Relaxed structures from a DFT study of Bi on Nb's site at the 1/2⟨111⟩ screw dislocation in Nb (Im-3m)

They can include metastable forms and reference structures, such as a clean host or a free molecule. Learned potentials proposed many of the starting structures, and made any amorphous part.

The defect in the dipole's cell (BiNb404), relaxed in PBEsol with the first 222 atoms held:
405
Lattice="20.0833 -20.8592 1.4861 20.0833 20.8592 -1.4861 0 0 8.5031" pbc="T T T"
Nb 20.99 17.399 -1.175
Nb 11.526 10.426 -0.655
Nb 15.645 8.146 -0.403
Nb 15.648 12.7 -0.422
Nb 23.69 12.772 -0.394
Nb 19.711 10.424 -0.332
Nb 19.703 15.042 -0.294
Nb 15.62 3.591 -0.241
Nb 6.013 5.881 -0.106
Nb 19.572 19.676 -0.13
Nb 15.473 -1.025 0.122
Nb 10.142 3.651 0.221
Nb 10.147 8.156 0.206
Nb 4.822 -1.022 0.353
Nb 26.31 12.783 0.428
Nb 14.277 5.873 0.534
Nb 14.278 10.423 0.451
Nb 11.457 -8.085 0.644
Nb 11.462 -3.385 0.558
Nb 18.362 8.129 0.621
Nb 18.365 12.718 0.604
Nb 22.359 15.099 0.624
Nb 8.775 1.329 0.714
Nb 4.669 3.598 0.686
Nb 18.322 17.317 0.713
Nb 7.535 -5.726 0.917
Nb 14.212 1.311 0.86
Nb 8.76 5.883 1.038
Nb 18.024 -5.757 1.225
Nb 3.562 -3.392 1.203
Nb 7.447 -1.036 1.178
Nb 18.022 -15.104 1.255
Nb 22.016 -12.722 1.275
Nb 18.009 -10.43 1.293
Nb 14.088 -3.372 1.294
Nb 12.903 8.155 1.34
Nb 26.103 -10.428 1.428
Nb 14.072 -8.076 1.438
Nb 3.401 1.272 1.47
Nb 12.898 3.611 1.486
Nb 17.011 10.423 1.508
Nb 24.991 15.132 1.475
Nb 17.003 5.857 1.586
Nb 21.047 12.747 1.558
Nb 17.01 14.989 1.551
Nb 10.148 -5.739 1.67
Nb 10.145 -1.034 1.655
Nb 20.99 17.399 1.659
Nb 7.389 3.617 1.793
Nb 20.809 -19.681 2.008
Nb 6.207 -3.37 2.03
Nb 16.736 -3.391 2.119
Nb 12.847 -1.041 2.131
Nb 20.678 -15.047 2.173
Nb 20.67 -10.429 2.211
Nb 11.53 5.879 2.225
Nb 11.526 10.426 2.18
Nb 16.691 -12.777 2.273
Nb 24.733 -12.705 2.3
Nb 16.692 -8.084 2.259
Nb 2.158 -1.094 2.29
Nb 12.761 -5.727 2.421
Nb 6.077 1.315 2.434
Nb 15.645 8.146 2.431
Nb 15.648 12.7 2.413
Nb 23.69 12.772 2.44
Nb 28.855 -10.43 2.534
Nb 19.711 10.424 2.502
Nb 19.703 15.042 2.541
Nb 11.511 1.324 2.578
Nb 15.62 3.591 2.593
Nb 8.84 -8.084 2.707
Nb 6.013 5.881 2.729
Nb 19.572 19.676 2.705
Nb 8.831 -3.384 2.768
Nb 15.473 -1.025 2.956
Nb 10.147 8.156 3.04
Nb 19.392 -17.403 3.054
Nb 19.336 -8.107 3.14
Nb 10.142 3.651 3.055
Nb 23.371 -14.994 3.162
Nb 19.334 -12.752 3.156
Nb 23.37 -10.428 3.205
Nb 15.388 -5.726 3.211
Nb 4.822 -1.022 3.187
Nb 15.38 -10.431 3.275
Nb 14.278 10.423 3.285
Nb 26.31 12.783 3.262
Nb 27.473 -12.699 3.39
Nb 11.462 -3.385 3.392
Nb 14.277 5.873 3.369
Nb 18.365 12.718 3.439
Nb 11.457 -8.085 3.478
Nb 8.775 1.329 3.548
Nb 4.669 3.598 3.52
Nb 18.362 8.129 3.456
Nb 22.359 15.099 3.459
Nb 18.322 17.317 3.547
Nb 14.212 1.311 3.694
Nb 7.535 -5.726 3.752
Nb 8.76 5.883 3.872
Nb 22.059 -17.322 4
Nb 3.562 -3.392 4.038
Nb 7.447 -1.036 4.012
Nb 18.022 -15.104 4.089
Nb 22.016 -12.722 4.109
Nb 18.009 -10.43 4.128
Nb 18.024 -5.757 4.059
Nb 14.088 -3.372 4.128
Nb 12.903 8.155 4.175
Nb 26.103 -10.428 4.262
Nb 14.072 -8.076 4.272
Nb 3.401 1.272 4.305
Nb 12.898 3.611 4.321
Nb 17.011 10.423 4.342
Nb 24.991 15.132 4.309
Nb 17.003 5.857 4.421
Nb 21.047 12.747 4.392
Nb 17.01 14.989 4.386
Nb 10.148 -5.739 4.504
Nb 10.145 -1.034 4.489
Nb 20.99 17.399 4.494
Nb 7.389 3.617 4.627
Nb 20.809 -19.681 4.843
Nb 6.207 -3.37 4.864
Nb 20.678 -15.047 5.007
Nb 20.67 -10.429 5.046
Nb 16.736 -3.391 4.953
Nb 12.847 -1.041 4.966
Nb 11.526 10.426 5.014
Nb 16.691 -12.777 5.107
Nb 24.733 -12.705 5.135
Nb 16.692 -8.084 5.093
Nb 2.158 -1.094 5.124
Nb 11.53 5.879 5.059
Nb 15.648 12.7 5.247
Nb 12.761 -5.727 5.255
Nb 6.077 1.315 5.268
Nb 15.645 8.146 5.265
Nb 19.711 10.424 5.336
Nb 23.69 12.772 5.275
Nb 28.855 -10.43 5.368
Nb 11.511 1.324 5.412
Nb 15.62 3.591 5.428
Nb 19.703 15.042 5.375
Nb 8.84 -8.084 5.541
Nb 19.572 19.676 5.539
Nb 8.831 -3.384 5.602
Nb 6.013 5.881 5.563
Nb 15.473 -1.025 5.79
Nb 19.392 -17.404 5.888
Nb 10.142 3.651 5.89
Nb 10.147 8.156 5.874
Nb 23.371 -14.994 5.996
Nb 19.334 -12.752 5.99
Nb 23.37 -10.427 6.039
Nb 19.336 -8.107 5.975
Nb 15.388 -5.726 6.045
Nb 4.822 -1.022 6.022
Nb 15.38 -10.431 6.11
Nb 14.278 10.423 6.12
Nb 26.31 12.783 6.096
Nb 27.473 -12.699 6.225
Nb 11.462 -3.385 6.226
Nb 14.277 5.873 6.203
Nb 11.457 -8.085 6.313
Nb 18.362 8.129 6.29
Nb 18.365 12.718 6.273
Nb 22.359 15.099 6.293
Nb 8.775 1.329 6.382
Nb 4.669 3.598 6.355
Nb 18.322 17.317 6.382
Nb 14.212 1.311 6.529
Nb 7.535 -5.726 6.586
Nb 8.76 5.883 6.706
Nb 22.059 -17.322 6.834
Nb 7.447 -1.036 6.847
Nb 18.022 -15.104 6.923
Nb 22.016 -12.722 6.943
Nb 18.024 -5.757 6.894
Nb 3.562 -3.392 6.872
Nb 18.009 -10.43 6.962
Nb 14.088 -3.372 6.962
Nb 12.903 8.155 7.009
Nb 26.103 -10.428 7.097
Nb 14.072 -8.075 7.106
Nb 3.401 1.272 7.139
Nb 24.991 15.132 7.143
Nb 12.898 3.611 7.155
Nb 17.011 10.423 7.177
Nb 21.047 12.747 7.226
Nb 17.01 14.989 7.22
Nb 10.148 -5.739 7.339
Nb 10.145 -1.034 7.324
Nb 17.003 5.857 7.255
Nb 7.389 3.617 7.461
Nb 20.809 -19.681 7.677
Nb 6.207 -3.37 7.699
Nb 20.678 -15.047 7.841
Nb 16.736 -3.391 7.787
Nb 12.847 -1.041 7.8
Nb 16.691 -12.777 7.942
Nb 20.67 -10.429 7.88
Nb 16.692 -8.084 7.927
Nb 11.53 5.879 7.894
Nb 24.733 -12.705 7.969
Nb 2.158 -1.094 7.958
Nb 12.761 -5.727 8.089
Nb 6.077 1.315 8.103
Nb 28.855 -10.43 8.202
Nb 11.511 1.324 8.247
Nb 8.84 -8.084 8.375
Nb 8.831 -3.384 8.437
Nb 19.392 -17.403 8.723
Nb 23.371 -14.994 8.831
Nb 19.334 -12.752 8.824
Nb 19.336 -8.107 8.809
Nb 15.38 -10.431 8.944
Nb 23.37 -10.427 8.874
Nb 15.388 -5.726 8.88
Nb 27.473 -12.699 9.059
Nb 22.059 -17.322 9.669
Nb 27.621 10.429 -0.59
Nb 23.685 8.097 -0.39
Nb 19.686 5.816 -0.263
Nb 23.591 3.42 -0.242
Nb 34.179 3.372 -0.162
Nb 19.552 1.173 -0.056
Nb 30.304 1.008 0.126
Nb 30.212 5.703 0.199
Nb 27.5 -3.614 0.421
Nb 36.987 -1.275 0.406
Nb 26.314 8.084 0.443
Nb 26.172 3.493 0.629
Nb 22.334 5.767 0.65
Nb 22.373 10.43 0.586
Nb 32.974 1.028 0.708
Nb 36.825 3.391 0.674
Nb 18.304 3.533 0.766
Nb 31.624 -5.897 0.853
Nb 22.224 1.09 0.861
Nb 18.132 -1.101 1.017
Nb 32.837 5.714 0.955
Nb 22.069 -3.533 1.11
Nb 26.187 -1.347 1.093
Nb 35.725 -3.609 1.193
Nb 31.636 -1.322 1.17
Nb 28.925 8.072 1.232
Nb 22.021 -8.131 1.259
Nb 26.107 -5.871 1.346
Nb 28.901 3.341 1.294
Nb 12.909 12.692 1.322
Nb 14.068 -12.789 1.45
Nb 25.006 10.43 1.437
Nb 35.564 1.021 1.52
Nb 24.959 5.782 1.526
Nb 21.039 8.11 1.57
Nb 10.151 -10.435 1.681
Nb 30.233 -8.168 1.676
Nb 30.258 -3.671 1.656
Nb 20.962 3.459 1.706
Nb 24.871 1.047 1.756
Nb 16.886 1.265 1.824
Nb 20.804 -1.191 1.939
Nb 31.541 3.372 1.924
Nb 34.373 -5.891 1.987
Nb 31.538 8.068 2.003
Nb 20.688 -5.813 2.14
Nb 24.76 -3.599 2.138
Nb 27.623 10.43 2.246
Nb 24.736 -8.148 2.283
Nb 28.941 -1.426 2.284
Nb 34.323 -1.33 2.281
Nb 27.618 5.708 2.29
Nb 38.23 1.091 2.422
Nb 12.763 -10.435 2.471
Nb 28.854 -5.896 2.499
Nb 23.688 8.087 2.454
Nb 27.544 0.994 2.615
Nb 23.618 3.399 2.598
Nb 19.687 5.814 2.574
Nb 34.179 3.37 2.677
Nb 19.562 1.171 2.767
Nb 33.007 -3.632 2.922
Nb 23.497 -1.26 2.88
Nb 19.396 -3.463 3.006
Nb 30.278 1.012 2.972
Nb 30.229 5.722 3.033
Nb 23.382 -5.856 3.127
Nb 15.389 -15.136 3.236
Nb 36.992 -1.275 3.241
Nb 27.491 -3.626 3.256
Nb 26.321 8.082 3.284
Nb 27.476 -8.164 3.376
Nb 26.275 3.366 3.433
Nb 22.372 10.433 3.419
Nb 32.946 1.023 3.533
Nb 36.827 3.391 3.507
Nb 22.341 5.761 3.491
Nb 18.306 3.532 3.6
Nb 31.626 -5.9 3.685
Nb 22.224 1.087 3.69
Nb 32.842 5.716 3.792
Nb 26.184 -1.311 3.895
Nb 18.137 -1.098 3.851
Nb 35.72 -3.608 4.027
Nb 22.073 -3.53 3.951
Nb 31.645 -1.351 4.011
Nb 22.019 -8.134 4.094
Nb 28.922 3.366 4.116
Nb 28.923 8.069 4.066
Nb 26.108 -5.872 4.183
Nb 12.91 12.688 4.158
Nb 14.068 -12.79 4.283
Nb 24.988 5.739 4.338
Nb 25.005 10.43 4.273
Nb 35.572 1.021 4.351
Nb 21.042 8.112 4.404
Nb 10.152 -10.437 4.515
Nb 30.234 -8.168 4.512
Nb 30.254 -3.662 4.495
Nb 20.971 3.466 4.534
Nb 24.9 1.038 4.574
Nb 16.884 1.265 4.656
Nb 34.374 -5.896 4.821
Nb 20.807 -1.199 4.769
Nb 31.56 3.381 4.755
Nb 31.538 8.074 4.84
Nb 20.688 -5.813 4.975
Nb 24.772 -3.584 4.964
Nb 24.736 -8.146 5.12
Nb 28.909 -1.36 5.068
Nb 34.321 -1.327 5.115
Nb 27.613 5.71 5.134
Nb 27.622 10.428 5.078
Nb 12.764 -10.433 5.304
Nb 28.85 -5.89 5.329
Nb 38.226 1.09 5.258
Nb 23.691 8.089 5.288
Nb 27.576 1.048 5.379
Nb 23.622 3.407 5.42
Nb 19.689 5.816 5.405
Nb 34.186 3.369 5.507
Nb 19.562 1.176 5.601
Nb 23.502 -1.264 5.724
Nb 33.012 -3.633 5.757
Nb 19.394 -3.465 5.839
Nb 30.355 1.016 5.755
Nb 30.236 5.739 5.86
Nb 23.387 -5.852 5.964
Nb 15.393 -15.133 6.07
Nb 27.488 -3.603 6.086
Nb 36.987 -1.278 6.075
Nb 26.312 8.081 6.115
Nb 27.477 -8.159 6.21
Nb 26.254 3.391 6.252
Nb 36.827 3.393 6.342
Nb 22.341 5.774 6.318
Nb 22.373 10.431 6.253
Nb 32.956 1.023 6.371
Nb 18.306 3.534 6.434
Nb 31.622 -5.893 6.516
Nb 22.168 1.093 6.5
Nb 32.842 5.717 6.629
Nb 26.192 -1.277 6.713
Nb 18.138 -1.099 6.686
Nb 22.074 -3.534 6.784
Nb 22.021 -8.132 6.928
Nb 35.725 -3.611 6.862
Nb 31.617 -1.359 6.855
Nb 28.956 3.379 6.92
Nb 28.923 8.074 6.907
Nb 26.107 -5.866 7.02
Nb 12.91 12.689 6.991
Nb 14.069 -12.789 7.119
Nb 25.005 10.435 7.106
Nb 35.569 1.02 7.182
Nb 24.984 5.736 7.17
Nb 21.039 8.113 7.238
Nb 30.234 -8.166 7.345
Nb 30.265 -3.687 7.321
Nb 10.151 -10.437 7.351
Nb 24.732 1.071 7.374
Nb 20.961 3.469 7.374
Nb 16.888 1.264 7.49
Nb 20.801 -1.194 7.61
Nb 31.557 3.368 7.588
Nb 34.372 -5.892 7.656
Nb 31.537 8.072 7.679
Nb 20.687 -5.812 7.809
Nb 24.777 -3.557 7.796
Nb 28.919 -1.378 7.916
Nb 34.32 -1.329 7.947
Nb 24.736 -8.147 7.953
Nb 27.603 5.724 7.965
Nb 12.764 -10.434 8.139
Nb 38.23 1.09 8.093
Nb 28.849 -5.891 8.168
Bi 27.44 1.091 8.25
Nb 33.008 -3.631 8.593
Nb 23.479 -1.257 8.554
Nb 19.394 -3.462 8.674
Nb 23.383 -5.853 8.791
Nb 15.391 -15.133 8.906
Nb 27.476 -8.163 9.044

The defect in the dipole's cell (BiNb404), relaxed in PBEsol with the first 222 atoms held:
405
Lattice="20.0833 -20.8592 1.4861 20.0833 20.8592 -1.4861 0 0 8.5031" pbc="T T T"
Nb 34.175 3.365 -0.151
Nb 6.013 5.881 -0.106
Nb 15.473 -1.025 0.122
Nb 30.237 1.029 0.224
Nb 10.142 3.651 0.221
Nb 30.234 5.734 0.209
Nb 27.484 -3.616 0.392
Nb 11.457 -8.085 0.644
Nb 11.462 -3.385 0.558
Nb 32.935 1.031 0.701
Nb 8.775 1.329 0.714
Nb 36.821 3.387 0.676
Nb 4.669 3.598 0.686
Nb 26.17 -1.316 1.019
Nb 18.139 -1.093 1.017
Nb 32.847 5.721 0.962
Nb 8.76 5.883 1.038
Nb 22.065 -3.538 1.114
Nb 18.024 -5.757 1.225
Nb 31.607 -1.334 1.165
Nb 7.447 -1.036 1.178
Nb 18.022 -15.104 1.255
Nb 22.016 -12.722 1.275
Nb 18.009 -10.43 1.293
Nb 22.019 -8.134 1.258
Nb 26.105 -5.878 1.344
Nb 14.088 -3.372 1.294
Nb 28.92 3.38 1.321
Nb 26.103 -10.428 1.428
Nb 14.072 -8.076 1.438
Nb 14.071 -12.788 1.451
Nb 35.56 1.017 1.526
Nb 3.401 1.272 1.47
Nb 10.148 -5.739 1.67
Nb 30.24 -3.655 1.658
Nb 10.145 -1.034 1.655
Nb 7.389 3.617 1.793
Nb 20.811 -1.182 1.946
Nb 31.551 3.379 1.945
Nb 20.809 -19.681 2.008
Nb 31.542 8.079 2.007
Nb 20.682 -5.812 2.14
Nb 24.762 -3.595 2.12
Nb 16.736 -3.391 2.119
Nb 28.871 -1.329 2.136
Nb 12.847 -1.041 2.131
Nb 20.678 -15.047 2.173
Nb 20.67 -10.429 2.211
Nb 16.691 -12.777 2.273
Nb 24.733 -12.705 2.3
Nb 24.736 -8.151 2.282
Nb 16.692 -8.084 2.259
Nb 12.761 -5.727 2.421
Nb 38.224 1.089 2.424
Nb 6.077 1.315 2.434
Nb 12.764 -10.432 2.472
Nb 28.852 -5.884 2.488
Nb 27.535 1.036 2.581
Nb 11.511 1.324 2.578
Nb 34.175 3.365 2.683
Nb 6.013 5.881 2.729
Nb 8.831 -3.384 2.768
Nb 23.49 -1.273 2.89
Nb 19.394 -3.457 3.008
Nb 15.473 -1.025 2.956
Nb 30.234 5.734 3.043
Nb 19.392 -17.403 3.054
Nb 19.336 -8.107 3.14
Nb 23.378 -5.862 3.127
Nb 30.237 1.029 3.058
Nb 10.142 3.651 3.055
Nb 15.39 -15.137 3.239
Nb 23.371 -14.994 3.162
Nb 19.334 -12.752 3.156
Nb 23.37 -10.428 3.205
Nb 15.388 -5.726 3.211
Nb 27.484 -3.616 3.227
Nb 15.38 -10.431 3.275
Nb 27.473 -12.699 3.39
Nb 27.478 -8.159 3.373
Nb 11.462 -3.385 3.392
Nb 11.457 -8.085 3.478
Nb 32.935 1.031 3.535
Nb 8.775 1.329 3.548
Nb 36.821 3.387 3.51
Nb 4.669 3.598 3.52
Nb 32.847 5.721 3.796
Nb 22.065 -3.538 3.949
Nb 26.17 -1.316 3.853
Nb 18.139 -1.093 3.851
Nb 8.76 5.883 3.872
Nb 22.059 -17.322 4
Nb 31.607 -1.334 3.999
Nb 7.447 -1.036 4.012
Nb 18.022 -15.104 4.089
Nb 22.016 -12.722 4.109
Nb 18.009 -10.43 4.128
Nb 22.019 -8.134 4.092
Nb 18.024 -5.757 4.059
Nb 14.088 -3.372 4.128
Nb 26.105 -5.878 4.179
Nb 28.92 3.38 4.155
Nb 14.071 -12.788 4.286
Nb 26.103 -10.428 4.262
Nb 14.072 -8.076 4.272
Nb 3.401 1.272 4.305
Nb 35.56 1.017 4.36
Nb 10.148 -5.739 4.504
Nb 30.24 -3.655 4.492
Nb 10.145 -1.034 4.489
Nb 7.389 3.617 4.627
Nb 20.809 -19.681 4.843
Nb 20.811 -1.182 4.78
Nb 31.551 3.379 4.78
Nb 31.542 8.079 4.841
Nb 20.678 -15.047 5.007
Nb 20.67 -10.429 5.046
Nb 20.682 -5.812 4.975
Nb 24.762 -3.596 4.954
Nb 16.736 -3.391 4.953
Nb 28.871 -1.329 4.97
Nb 12.847 -1.041 4.966
Nb 16.691 -12.777 5.107
Nb 24.733 -12.705 5.135
Nb 24.736 -8.151 5.116
Nb 16.692 -8.084 5.093
Nb 12.764 -10.432 5.306
Nb 28.852 -5.884 5.322
Nb 12.761 -5.727 5.255
Nb 38.224 1.089 5.258
Nb 6.077 1.315 5.268
Nb 27.535 1.036 5.416
Nb 11.511 1.324 5.412
Nb 34.175 3.365 5.518
Nb 8.831 -3.384 5.602
Nb 6.013 5.881 5.563
Nb 23.49 -1.273 5.725
Nb 19.394 -3.457 5.843
Nb 15.473 -1.025 5.79
Nb 19.392 -17.404 5.888
Nb 30.237 1.029 5.892
Nb 10.142 3.651 5.89
Nb 30.234 5.734 5.878
Nb 23.371 -14.994 5.996
Nb 19.334 -12.752 5.99
Nb 23.37 -10.427 6.039
Nb 19.336 -8.107 5.975
Nb 23.378 -5.862 5.961
Nb 15.388 -5.726 6.045
Nb 15.39 -15.137 6.073
Nb 15.38 -10.431 6.11
Nb 27.484 -3.616 6.061
Nb 27.473 -12.699 6.225
Nb 27.478 -8.159 6.207
Nb 11.462 -3.385 6.226
Nb 11.457 -8.085 6.313
Nb 36.821 3.387 6.344
Nb 32.935 1.031 6.37
Nb 8.775 1.329 6.382
Nb 4.669 3.598 6.355
Nb 32.847 5.721 6.63
Nb 26.17 -1.316 6.688
Nb 18.139 -1.093 6.686
Nb 8.76 5.883 6.706
Nb 22.059 -17.322 6.834
Nb 22.065 -3.538 6.783
Nb 31.607 -1.334 6.833
Nb 7.447 -1.036 6.847
Nb 18.022 -15.104 6.923
Nb 22.016 -12.722 6.943
Nb 22.019 -8.134 6.926
Nb 18.024 -5.757 6.894
Nb 18.009 -10.43 6.962
Nb 26.105 -5.878 7.013
Nb 14.088 -3.372 6.962
Nb 28.92 3.38 6.99
Nb 14.071 -12.788 7.12
Nb 26.103 -10.428 7.097
Nb 14.072 -8.075 7.106
Nb 3.401 1.272 7.139
Nb 35.56 1.017 7.195
Nb 10.148 -5.739 7.339
Nb 30.24 -3.655 7.327
Nb 10.145 -1.034 7.324
Nb 7.389 3.617 7.461
Nb 20.811 -1.182 7.614
Nb 31.551 3.379 7.614
Nb 20.809 -19.681 7.677
Nb 31.542 8.079 7.675
Nb 20.678 -15.047 7.841
Nb 20.682 -5.812 7.809
Nb 24.762 -3.595 7.789
Nb 16.736 -3.391 7.787
Nb 28.871 -1.329 7.804
Nb 12.847 -1.041 7.8
Nb 16.691 -12.777 7.942
Nb 20.67 -10.429 7.88
Nb 16.692 -8.084 7.927
Nb 24.733 -12.705 7.969
Nb 24.736 -8.151 7.951
Nb 12.764 -10.432 8.14
Nb 12.761 -5.727 8.089
Nb 38.224 1.089 8.092
Nb 6.077 1.315 8.103
Nb 28.852 -5.884 8.157
Nb 11.511 1.324 8.247
Nb 27.535 1.036 8.25
Nb 8.831 -3.384 8.437
Nb 23.49 -1.273 8.559
Nb 19.392 -17.403 8.723
Nb 19.394 -3.457 8.677
Nb 23.371 -14.994 8.831
Nb 19.334 -12.752 8.824
Nb 19.336 -8.107 8.809
Nb 23.378 -5.862 8.795
Nb 15.39 -15.137 8.907
Nb 15.38 -10.431 8.944
Nb 23.37 -10.427 8.874
Nb 15.388 -5.726 8.88
Nb 27.478 -8.159 9.042
Nb 27.473 -12.699 9.059
Nb 22.059 -17.322 9.669
Nb 20.985 17.405 -1.181
Nb 11.526 10.427 -0.652
Nb 27.621 10.428 -0.593
Nb 15.647 8.142 -0.399
Nb 23.689 8.083 -0.376
Nb 19.71 10.422 -0.397
Nb 15.649 12.706 -0.415
Nb 23.69 12.768 -0.391
Nb 19.691 5.804 -0.262
Nb 19.696 15.046 -0.293
Nb 23.646 3.387 -0.24
Nb 15.618 3.588 -0.243
Nb 19.571 1.174 -0.07
Nb 19.574 19.681 -0.133
Nb 10.147 8.155 0.207
Nb 36.979 -1.272 0.407
Nb 4.825 -1.019 0.353
Nb 26.316 8.069 0.44
Nb 14.241 10.424 0.436
Nb 26.315 12.785 0.427
Nb 14.27 5.868 0.534
Nb 26.295 3.366 0.586
Nb 22.377 5.711 0.639
Nb 18.358 8.12 0.618
Nb 22.381 10.424 0.578
Nb 18.36 12.73 0.601
Nb 22.378 15.138 0.609
Nb 18.321 17.329 0.71
Nb 31.618 -5.885 0.841
Nb 18.314 3.523 0.761
Nb 7.538 -5.724 0.917
Nb 22.244 1.085 0.862
Nb 14.21 1.309 0.858
Nb 35.712 -3.599 1.192
Nb 3.562 -3.392 1.204
Nb 28.929 8.079 1.235
Nb 12.898 8.15 1.344
Nb 12.902 12.7 1.327
Nb 24.999 10.426 1.437
Nb 12.894 3.609 1.485
Nb 25.002 5.72 1.506
Nb 21.093 8.02 1.539
Nb 16.916 10.426 1.475
Nb 21.094 12.828 1.522
Nb 17.008 14.992 1.549
Nb 24.999 15.133 1.478
Nb 17.002 5.859 1.582
Nb 10.151 -10.432 1.683
Nb 30.233 -8.159 1.676
Nb 20.986 3.444 1.705
Nb 20.989 17.408 1.66
Nb 24.91 1.019 1.757
Nb 16.89 1.263 1.821
Nb 34.361 -5.879 1.986
Nb 6.209 -3.37 2.031
Nb 11.526 5.878 2.225
Nb 11.523 10.425 2.188
Nb 27.625 10.428 2.232
Nb 34.304 -1.318 2.277
Nb 2.16 -1.091 2.29
Nb 27.624 5.721 2.292
Nb 15.631 8.14 2.43
Nb 15.633 12.708 2.413
Nb 23.697 12.777 2.437
Nb 28.854 -10.431 2.534
Nb 23.697 8.073 2.451
Bi 19.691 10.425 2.487
Nb 19.699 15.06 2.538
Nb 23.648 3.383 2.602
Nb 15.615 3.583 2.581
Nb 19.696 5.791 2.571
Nb 8.844 -8.082 2.706
Nb 19.574 19.681 2.704
Nb 19.571 1.173 2.766
Nb 32.989 -3.618 2.919
Nb 10.143 8.155 3.041
Nb 36.979 -1.27 3.241
Nb 4.824 -1.021 3.186
Nb 26.317 8.066 3.272
Nb 14.28 10.424 3.289
Nb 26.317 12.788 3.259
Nb 26.296 3.366 3.42
Nb 14.268 5.869 3.365
Nb 22.356 5.754 3.487
Nb 18.314 8.034 3.487
Nb 22.466 10.425 3.45
Nb 18.311 12.817 3.47
Nb 22.357 15.096 3.458
Nb 18.324 17.33 3.541
Nb 18.317 3.521 3.592
Nb 31.618 -5.886 3.676
Nb 22.244 1.085 3.697
Nb 14.211 1.309 3.695
Nb 7.538 -5.725 3.752
Nb 35.708 -3.594 4.016
Nb 3.565 -3.389 4.045
Nb 28.93 8.079 4.069
Nb 12.896 8.152 4.175
Nb 12.899 12.697 4.159
Nb 12.895 3.608 4.32
Nb 24.998 5.718 4.338
Nb 17.003 10.425 4.343
Nb 25.048 10.426 4.285
Nb 24.997 15.135 4.309
Nb 16.976 5.815 4.438
Nb 21.048 8.091 4.405
Nb 21.048 12.758 4.39
Nb 16.982 15.034 4.404
Nb 10.152 -10.432 4.519
Nb 30.23 -8.159 4.509
Nb 20.989 3.444 4.538
Nb 20.993 17.407 4.492
Nb 24.909 1.02 4.592
Nb 16.892 1.265 4.655
Nb 34.359 -5.881 4.816
Nb 6.21 -3.369 4.865
Nb 11.524 10.426 5.016
Nb 34.303 -1.318 5.114
Nb 2.16 -1.091 5.124
Nb 27.623 5.722 5.128
Nb 11.527 5.878 5.06
Nb 27.62 10.428 5.076
Nb 15.643 12.699 5.244
Nb 15.642 8.148 5.26
Nb 23.688 8.078 5.284
Nb 23.688 12.774 5.27
Nb 28.854 -10.431 5.369
Nb 23.646 3.385 5.43
Nb 15.619 3.588 5.423
Nb 19.698 5.803 5.399
Nb 19.707 10.426 5.377
Nb 19.703 15.046 5.367
Nb 8.845 -8.083 5.541
Nb 19.575 19.681 5.539
Nb 19.571 1.172 5.602
Nb 32.991 -3.619 5.754
Nb 10.145 8.156 5.876
Nb 4.823 -1.022 6.022
Nb 36.981 -1.273 6.075
Nb 26.312 8.065 6.114
Nb 14.27 10.424 6.121
Nb 26.312 12.79 6.101
Nb 14.268 5.875 6.205
Nb 26.295 3.365 6.255
Nb 22.36 5.743 6.32
Nb 18.36 8.125 6.3
Nb 22.372 10.424 6.26
Nb 18.362 12.724 6.283
Nb 22.363 15.108 6.291
Nb 18.319 3.528 6.432
Nb 18.326 17.323 6.382
Nb 31.618 -5.885 6.512
Nb 22.245 1.086 6.531
Nb 14.209 1.307 6.529
Nb 7.538 -5.725 6.587
Nb 35.712 -3.599 6.858
Nb 3.564 -3.391 6.873
Nb 28.929 8.081 6.903
Nb 12.903 8.151 7.008
Nb 12.907 12.699 6.991
Nb 25.012 10.426 7.106
Nb 24.995 15.128 7.14
Nb 12.896 3.608 7.154
Nb 24.997 5.726 7.168
Nb 21.046 8.097 7.224
Nb 17.006 10.425 7.161
Nb 21.047 12.751 7.209
Nb 17.003 15 7.221
Nb 30.231 -8.161 7.344
Nb 16.995 5.848 7.255
Nb 10.158 -10.432 7.352
Nb 24.911 1.017 7.426
Nb 20.982 3.447 7.368
Nb 16.889 1.265 7.49
Nb 34.359 -5.886 7.657
Nb 6.209 -3.368 7.7
Nb 34.302 -1.316 7.948
Nb 11.527 5.877 7.893
Nb 2.162 -1.091 7.959
Nb 27.623 5.721 7.961
Nb 28.853 -10.431 8.204
Nb 8.845 -8.085 8.375
Nb 32.992 -3.618 8.588
